First-principles data

formula & space group & system & method & remark & formation energy E$_{f}$ [eV] \\
\hline
Ga$_{8}$P$_{5}$As$_{3}$ & P3m1 & neutral P on the Ga site (P$_{\mathrm{Ga}}$) (site 3 of 8), 48-atom cell, from the pure elements & PBEsol & - & 2.38 \\
Ca$_2$CoCuN$_2$ & Pmmm & $\mathrm{V_{Co}}$ (q = 0) defect, 24-atom cell, μ$_i$ = μ$_i$(pure element) & r2SCAN+rVV10 & doubtful: it includes the strain energy of another functional's geometry & 1.57 \\
Bi3SbSTe5 & Cm & neutral Te vacancy (site 5 of 5), 30-atom cell, from the pure elements & HSE06+D3(BJ) & doubtful: it includes the strain energy of another functional's geometry & 2.39 \\
Pd$_{5}$CoAs & P4/mmm & neutral Pd monovacancy (V$_{\mathrm{Pd}}$) (12-fold site), 28-atom cell, from the pure elements & r2SCAN+rVV10 & doubtful: it includes the strain energy of another functional's geometry & 1.83 \\
Mo$_{3}$TiS$_{7}$Se & Pm & neutral S monovacancy (V$_{\mathrm{S}}$) (site 4 of 7), 24-atom cell, from the pure elements & r2SCAN & doubtful: it includes the strain energy of another functional's geometry & 1.69 \\
PbSnSSe & Cm & neutral Se vacancy (site 2 of 2), 36-atom cell, from the pure elements & r2SCAN & doubtful & 2.14 \\
Cu$_{2}$Sc$_{2}$Si$_{3}$ & P2$_{1}$/m & neutral Cu on the Sc site (Cu$_{\mathrm{Sc}}$) (9-fold site), 28-atom cell, from the pure elements & r2SCAN & - & 3.36 \\
Ti$_{2}$ZrGeO$_{8}$ & Cmm2 & neutral Ti monovacancy (V$_{\mathrm{Ti}}$) (site 1 of 2), 48-atom cell, from the pure elements & r2SCAN & - & 16.05 \\
Cu$_{2}$AuMg & P4/mmm & neutral Au monovacancy (V$_{\mathrm{Au}}$), 32-atom cell, from the pure elements & PET-MAD-S 1.6 (machine-learned potential) & - & 1.67 \\
PdIrY$_{2}$C & P4/mmm & neutral Ir monovacancy (V$_{\mathrm{Ir}}$), 40-atom cell, from the pure elements & SevenNet-0 (machine-learned potential) & - & 3.06 \\
MgZn5S5Te & P3m1 & neutral Zn-on-Mg antisite, 48-atom cell, from the pure elements & r2SCAN & - & 1.28 \\
La4IrPdTe2 & P2/m & neutral Te-on-Ir antisite, 32-atom cell, from the pure elements & r2SCAN+SOC & doubtful: it includes the strain energy of another functional's geometry & -2.05 \\
Y3NiAl3Ge2 & P31m & neutral Y vacancy, 27-atom cell, from the pure elements & AM05 & doubtful: it includes the strain energy of another functional's geometry & 3.37 \\
VNb$_{2}$Si$_{2}$ & P4/mbm & neutral Si monovacancy (v$_{\mathrm{Si}}$), 30-atom cell, from the pure elements & MACE-MPA-0 (machine-learned potential) & - & 2.69 \\
Al$_{7}$GaAs$_{4}$Sb$_{4}$ & R3 & neutral Al monovacancy (V$_{\mathrm{Al}}$) (site 2 of 3), 32-atom cell, from the pure elements & LDA & doubtful: it includes the strain energy of another functional's geometry & 2.09 \\
AlInCaS$_{4}$ & Cmcm & neutral In on the Al site (In$_{\mathrm{Al}}$), 28-atom cell, from the pure elements & PET-OMat-S (machine-learned potential) & - & 1.44 \\